{"compound": "Al-doped polar orthorhombic (Pca2_1) Hf0.5Zr0.5O2 with Al on 6.25% of cation sites, compensating vacancies on 1.56% and uncompensated vacancies on 1.56% of the O sites", "system": "σ = 0, Hf15Zr15Al2O62 SQS (one configuration), homogeneous P reversal through Pbcm, O anions traversing the metal planes", "method": "r2SCAN", "remark": "the same calculation in r2SCAN+rVV10 missed its lab check; real films switch at far lower fields", "Ec,int from the path's maximum slope, forward direction [MV/cm]": 17.1, "backward-switching intrinsic Ec, from the steepest gradient of the energy–polarization path [MV/cm]": 15.2}